Computed values

With DFT-r2SCAN, we obtain for Ca2GaO6Sb (space group #14) (at 300 kelvin) a heat-carrier mean free path (median) of 31 nm, a median velocity of the phonons responsible for heat conduction of 3.8 km/s and a median heat-carrier lifetime of 7.7 ps.